Hf7Si in C2/m by r2SCAN → mean atomic volume 21 Å^3/atom